First-principles data

RPBE predicts that Cl diffusion along the coincidence interface of Ir(111) with bcc Ta(110) (matched at 6:5 surface cells, rotated by 19.5°, Ta strained by 0.8% and -1.3%) (remark: the same calculation in r2SCAN missed its lab check; an idealized interface; metastable, as the host can rebuild around the defect) has a relative stability of the Cl_Ir–V_Ir pair (energy above the most stable Cl state there) of 0.00 eV.